DFT results

We ran HSE on a random alloy of AgGaS1.792Se0.208 [I-42d] and found that its computed band gap is 2.13 eV.

We ran PBE0 on a vacancy–C defect pair (V_O–C_O) in alpha-quartz SiO2 (remark: C_O–v_O(-2) has rearranged away from the named sites) and found that its binding energy (positive if they attract) (C_O(-2) + v_O(0) → C_O–v_O(-2)) is 1.14 eV.

When F on O's site in BiScO3 [C2/c] (site 8f at 0.15 0.03 0.83) is calculated with r2SCAN with HSE06 band edges, the transition level above valence band (+1/0) is 3.49 eV and the transition level below conduction band (+1/0) is 0.40 eV.

We ran r2SCAN with HSE06 band edges on a Se vacancy in Ga2SiSe [I-42d] (growth conditions most conducive to defect formation) (remark: further charges may be stable) and found that its formation energy with Fermi level in mid gap is 2.19 eV.

When a (0 0 1)-oriented surface of Cs3MnO3 (cesium manganese oxide) [P-1] (top layer O, then Cs) is calculated with r2SCAN+U (remark: The ionisation energy lies outside the usual range, so it may be wrong), the tensile surface stress averaged over directions is 0.4 N/m.

We ran r²SCAN on a self-trapped electron polaron in AlCuTeS [Cc] (remark: no self-trapped carrier was found) and found that its trapping energy is 0.00 eV.

We ran r²SCAN on a dilute solid solution of antimony in FeSi-type CrSi (remark: it replaces Si; with a chemical potential of -0.33 eV for the replaced atom) and found that its heat of solution from its element is 1.47 eV.

We ran r²SCAN on vacancy-assisted diffusion of substitutional Cl on O sites in corundum Al2O3 (triply positive) (remark: this method missed its lab check) and found that its migration barrier (in all three dimensions) is 2.20 eV.